With LC-ωPBE-D3(BJ)/SMD//B3LYP-D4, we obtain for the Si-Si bond-breaking attack of OH⁻(aq) on the SiH2(OH)-SiH2SiH3 cluster model of silicon (3 further explicit waters, etchant at 1 mol/L, associative path) (remark: this method missed its lab check; the change with temperature is unreliable) a lg(k/s⁻¹) per bond from Eyring theory at 80 °C and c(etchant) = 1 mol/L of 5.3.

With harmonic transition-state theory on RPBE//rev-vdW-DF2, we obtain for the reaction MoO(NH)Cl3* → MoO(NH)Cl2* + Cl* on Mo/N-terminated β-Mo2N(001) a log10 kf(200 °C) in s⁻¹ of 12.1, a log10 kf(300 °C) in s⁻¹ of 12.3, a log10 kf(400 °C) in s⁻¹ of 12.3 and a log10 of the reverse rate constant in s⁻¹ at 300 °C, per site at unit coverages of 5.6.